First-principles data

Calculations on SiP2Se6 (R3) with r2SCAN yield a Kurtz–Perry effective second-harmonic generation coefficient d_KP of 40.1 pm/V, a maximum SHG coefficient d for parallel pump and harmonic polarizations of 57.8 pm/V and a nonlinear optical Miller delta δ_M of 0.102 pm/V.